| formula | space group | system | functional | remark | result |
|---|---|---|---|---|---|
| α-zinc pyrovanadate | C2/c, No. 15 | Cl_O defect, site 8f at 0.22 0.42 0.11 | r2SCAN with HSE06 band edges | - | unpaired electrons (charge +1) 0.00; unpaired electrons (charge 0) 1 |
| NaBr·2H₂O | P2₁/c, No. 14 | V_H defect, site 4e at 0.37 0.51 0.24 | r2SCAN+rVV10 with HSE06 band edges | - | unpaired electrons (charge +1) 0.00; unpaired electrons (charge 0) 1; unpaired electrons (charge -1) 0.00 |
| LiNb6Cl19 | Pmma | interstitial H | r2SCAN+rVV10 with HSE06 band edges | - | unpaired electrons (charge +1) 0.00; unpaired electrons (charge 0) 1; unpaired electrons (charge -1) 0.00 |
| BaCaGa₄O₈ | Imm2, No. 44 | Mg_Ga defect | r2SCAN with HSE06 band edges | - | unpaired electrons (charge +2) 1; unpaired electrons (charge 0) 1; unpaired electrons (charge -1) 0.00 |
| K2NiF4-type calcium orthosilicate | I4/mmm, No. 139 | Li_Ca defect | r2SCAN with HSE06 band edges | further charges may be stable | unpaired electrons (charge 0) 1; unpaired electrons (charge -1) 0.00 |
| NaBS₂O₈ | P2/c, No. 13 | V_Na defect | r2SCAN with HSE06 band edges | further charges may be stable | unpaired electrons (charge 0) 1; unpaired electrons (charge -1) 0.00 |
| CaSi2O5 | P-1 | interstitial Si | r2SCAN with HSE06 band edges | - | unpaired electrons (charge +4) 0.00; unpaired electrons (charge +3) 1; unpaired electrons (charge +2) 0.00; unpaired electrons (charge +1) 1; unpaired electrons (charge 0) 0.00; unpaired electrons (charge -1) 1 |
| Y₃CuO₆ | P1̄, No. 2 | V_Cu defect | r2SCAN with HSE06 band edges | - | unpaired electrons (charge +3) 2; unpaired electrons (charge +2) 1; unpaired electrons (charge +1) 0.00; unpaired electrons (charge 0) 1; unpaired electrons (charge -1) 0.00; unpaired electrons (charge -3) 0.00 |
| Cu₂ScGaO₄ | P3̄m1, No. 164 | Sc_Cu defect | r2SCAN with HSE06 band edges | further charges may be stable | unpaired electrons (charge +2) 0.00; unpaired electrons (charge +1) 1 |
| GeAsS | Pnna, No. 52 | V_Ge defect, site 4c at 0.25 0 0.24 | r2SCAN+rVV10 with HSE06 band edges | further charges may be stable | unpaired electrons (charge +2) 0.00; unpaired electrons (charge 0) 0.00; unpaired electrons (charge -1) 1; unpaired electrons (charge -2) 0.00 |
| RuMo2Se4 | P-1 | As on Se's site, site 2i at 0.12 0.28 0.88 | r2SCAN with HSE06 band edges | - | unpaired electrons (charge 0) 1; unpaired electrons (charge -1) 0.00 |
| La3YO6 | R-3 | Mg on La's site | r2SCAN with HSE06 band edges | - | unpaired electrons (charge +2) 1; unpaired electrons (charge +1) 0.00; unpaired electrons (charge 0) 1; unpaired electrons (charge -1) 0.00 |